Calculated properties

Within r²SCAN molecular dynamics, the recoil ejection of InF from the surface of a-InGaZnO4 with each replaced O exchanged for 2 F, 7.7 per nm², starting from the bare surface (kick along the outward normal to the group InF as a whole with ligands that it shared with its neighbours, which has 2 In-O, 3 In-F and 1 F-Zn bonds to the surface and whose In lies 1.78 Å below the highest atom, 1.16 nm² cell at 0 K) (remark: not checked against measurements; a learned potential made the glass) is found to have an outward kinetic energy left to the InF3 once it has escaped (estimated after a recoil of 10.42 eV) of 1.07 eV and an outward kinetic energy left to the InF3 once it has escaped (estimated after a recoil of 13.4 eV) of 3.60 eV.
PH3 adsorbate on a clean IrO2(110) substrate (coverage 0.83 per nm², intact) was studied in rev-vdW-DF2 (remark: the same calculation in r2SCAN+rVV10 missed its lab check; the thin slab distorts; at best metastable, as a reacted form is lower in r2SCAN+rVV10), where its adsorption energy (negative if bound) equals -2.45 eV.
Within ωB97M-V/SMD//B3LYP-D4 with no outer waters, aqueous-phase [Sc(H3SiO4)2(H2O)4]+ (octahedral, singlet, ligand bound by 2 O, protonated at O ×6; ligand, in any protonation state: silicate) is found to have an intrinsic atomic orbital charge on Sc of 1.39 e, a mean intrinsic atomic orbital charge per H3SiO4 ligand of -0.57 e, a mean intrinsic atomic orbital charge per water ligand of 0.19 e and an intrinsic atomic orbital charge on the most positive H of 0.443 e.
Within HSE06 ΔSCF on r²SCAN geometries, the nearest metal to an H on metal at interstitial H (charge -1) in amorphous In-Zn oxide (In:Zn = 5:1) (remark: not checked against measurements; a learned potential made the glass; some sites include a lasting rearrangement of the glass; most sites probably have a lower form) is found to have a scatter (1σ) of the core-level Zn 2p binding-energy shift (over 5 sites where that is Zn) of 0.15 eV.
Ti2AlC (space group P63/mmc) (MAX-phase structure, in tension along [10-10], other stresses relaxed) was studied in r2SCAN (remark: past the first instability in r2SCAN), where its strain energy (at 15% tensile strain) equals 217.8 meV/atom, its strain energy (at 17.5% tensile strain) equals 278.3 meV/atom, its strain energy (at 20% tensile strain) equals 340.0 meV/atom, its strain energy (at 22.5% tensile strain) equals 400.8 meV/atom and its strain energy (at 25% tensile strain) equals 458.8 meV/atom.
Within r²SCAN molecular dynamics, one impact of a neutral 25 eV C atom on β-Si3N4(0001) (clean, reconstructed surface) (incident along the normal, on a line that passes 1.78 Å from N 0.8 Å below the top and 0.46 Å from Si 1.9 Å below the top, slab at 0 K, at the moment of the greatest force on the projectile) (remark: one trajectory, not a mean) is found to have a force on the projectile of 79.6 eV/Å, a distance from the projectile to the nearest Si atom of 1.18 Å, a depth of the projectile (below the host's highest atom, negative above it) of 0.86 Å and a kinetic energy of the projectile of 3.00 eV.
Within PBEsol ΔSCF on r²SCAN geometries, F on O's site next to In on Ga's site in beta-Ga2O3 (space group C2/m) (charge +1, on the Ga site with 6 O at 1.94 to 2.07 Å and the O site with 3 Ga at 1.84 to 1.94 Å, atom: Ga with 3 O at 1.80 to 1.81 Å and 1 F at 1.93 Å, 1.9 Å from the defect) (remark: such values missed their lab check, which had only other elements) is found to have a core-level Ga 2p binding-energy shift (relative to the same site in the perfect crystal) of 0.98 eV and a core-level Ga 2p binding-energy shift (relative to the mean over Ga's sites in the perfect crystal) of 1.05 eV.
Within r2SCAN, the metal atom (of those within 4 Å) whose 1s level changes most at interstitial H (charge +1) in amorphous multicomponent oxide with In, Ga and Zn cations in a mole ratio of 2:3:1 (remark: such values missed their lab check, which had only other elements; a learned potential made the glass; some sites aren't minima in HSE06; some sites include a lasting rearrangement of the glass) is found to have a size of the quadrupole coupling C_Q of ¹¹⁵In (mean over 12 sites where that is In) of 219 MHz, a size of the quadrupole coupling C_Q of ¹¹⁵In (lowest of 12 sites where that is In) of 83 MHz, a size of the quadrupole coupling C_Q of ¹¹⁵In (highest of 12 sites where that is In) of 498 MHz, a scatter (1σ) of the size of the quadrupole coupling C_Q of ¹¹⁵In (over 12 sites where that is In) of 116 MHz, a size of the quadrupole coupling C_Q of ¹¹⁵In (mean over the 3 sites where it's bonded to 5 O) of 362 MHz and a size of the quadrupole coupling C_Q of ¹¹⁵In (mean over the 8 sites where it's bonded to 6 O) of 165 MHz.
Within LC-ωPBE-D3(BJ)/SMD//B3LYP-D4, the H3O⁺-assisted aqueous reaction of HF with the low-k SiOCH model cluster Si(OH)2F-CH3 that breaks the Si–C bond (3 further explicit waters, etchant at 1 mol/L, its parts already together, associative path) (remark: this method missed its lab check) is found to have a Gibbs energy of the reactant complex relative to the separated reactants (25 °C) of 26.7 kJ/mol, a Gibbs energy of the first transition state relative to the separated reactants (Si-F forms and H transfer, 25 °C) of 63.6 kJ/mol, a Gibbs energy of the intermediate relative to the separated reactants (adduct, 25 °C) of 47.1 kJ/mol, a Gibbs energy of the second transition state relative to the separated reactants (Si-C breaks and H transfer, 25 °C) of 154.4 kJ/mol and a Gibbs energy of the product complex relative to the separated reactants (25 °C) of -67.2 kJ/mol.
An O atom (bonded to 1 In, 1 Ga and 1 Zn at 1.80 to 2.09 Å) in amorphous multicomponent oxide with In, Ga and Zn cations in a mole ratio of 1:4:1 (defect-free, quenched sample 5) was studied in r²SCAN with semicore states (remark: such values missed their lab check; a learned potential made the glass), where its quadrupole coupling C_Q of ¹⁷O equals 5.26 MHz.
Within rev-vdW-DF2, the band of the bend of OH bonded to two Hf (the higher in wavenumber of 2 such; one mode per cell) at the reacting site after the step O-H* + MoF6 → O-MoF5* + HF on hydroxyl-terminated monoclinic HfO2(-111) with 2.3 terminal and 2.3 bridged OH per nm² (1.3 nm² cell) (remark: not checked against measurements; other bonds also changed, which the equation doesn't show; the product may have lower forms) is found to have an infrared intensity (per cell, field normal to the surface) of 1.7 km/mol.
The band of the O-H stretch of weakly hydrogen-bonded OH bonded to Al and Si (one mode per cell) at the reacting site before the step Al-O-H* + HfCl4 → Al-O-HfCl3* + HCl (earlier: AlMe3 monomer binds at O-H and loses Me as CH4, then H2O replaces the grafted group's Me with OH, releasing CH4 (twice)) on (101)-oriented alpha-cristobalite SiO2 with 4.9 Q3 Si-OH surface sites per nm² (1.6 nm² cell) was studied in r²SCAN+rVV10 (remark: such values missed their lab check in r2SCAN+rVV10; rough for a hydrogen-bonded group), where its anharmonic wavenumber (Morse estimate) equals 3394 cm-1.